crystal & symmetry & theory & modulus of rigidity [GPa] & modulus of elasticity in tension [GPa] \\
\hline
SrB$_2$O$_4$ & Pbcn & r²SCAN & 39 & 100 \\
Bi$_2$S$_6$O$_{21}$ & P$\bar{1}$ & r²SCAN+rVV10 & 20 & 52 \\